Calculated properties

Formula; Case; Theory; Remark; Result
amorphous indium gallium oxide with an atomic In:Ga ratio of 1:2; "In atom (bonded to 6 O; to 5 O without the defect; 3.99 Å from the defect) at an O vacancy holding one H (charge -1; as H on metal; the missing O was bonded to 3 In and 1 Ga; nearest metals Ga at 1.8 Å, In at 2.2 Å, In at 2.4 Å, In at 2.7 Å and Ga at 2.8 Å)"; r2SCAN meta-GGA; "such values missed their lab check, which had only other elements; a learned potential made the glass; metals trap two of the electrons, and in HSE06 such forms are almost never as stable as charge +1; includes a lasting rearrangement of the glass"; "¹¹⁵In NMR quadrupolar coupling parameter C_Q 77 MHz; quadrupolar asymmetry 0.71"
amorphous indium gallium oxide with an atomic In:Ga ratio of 1:5; "In atom (bonded to 6 O and 1 H; to 5 O without the defect; 2.30 Å from the defect) at interstitial H (charge -1; as H on metal; nearest metals Ga at 1.5 Å, In at 2.3 Å, Ga at 2.3 Å, Ga at 3.5 Å and Ga at 3.5 Å)"; r2SCAN meta-GGA; "such values missed their lab check, which had only other elements; a learned potential made the glass; usually not the lowest form at this charge; includes a lasting rearrangement of the glass"; "¹¹⁵In NMR quadrupolar coupling parameter C_Q 337 MHz; quadrupolar asymmetry 0.37"
amorphous indium zinc oxide with an atomic In:Zn ratio of 5:1; In atom (bonded to 5 O at 2.06 to 2.29 Å), pristine structure from quench run 4; r²SCAN with semicore states; "such values missed their lab check, which had only other elements; a learned potential made the glass"; ¹¹⁵In NMR quadrupolar coupling parameter C_Q -229 MHz
amorphous In-Ga-Zn oxide (In:Ga:Zn = 3:2:1); "In atom (bonded to 6 O; 3.81 Å from the defect) at an O vacancy holding one H (charge -1; as H on metal; the missing O was bonded to 1 In, 1 Ga and 1 Zn; nearest metals Zn at 1.9 Å, Ga at 1.9 Å, In at 2.2 Å, Ga at 3.2 Å and In at 3.7 Å)"; r2SCAN meta-GGA; "such values missed their lab check, which had only other elements; a learned potential made the glass; metals trap two of the electrons, and in HSE06 such forms are almost never as stable as charge +1"; "¹¹⁵In NMR quadrupolar coupling parameter C_Q 266 MHz; quadrupolar asymmetry 0.54"